Zr2Rh5Ir (space group Pbam) was studied in r²SCAN, where its distance between the nearest rhodium and iridium atoms equals 2.77 Å, its distance between the nearest zirconium and rhodium atoms equals 2.77 Å and its Rh–Rh nearest-neighbor distance equals 2.78 Å. Zr4PtGa (space group I422) was studied in r²SCAN, where its distance between the nearest platinum and gallium atoms equals 2.71 Å and its distance between the nearest zirconium and platinum atoms equals 2.87 Å.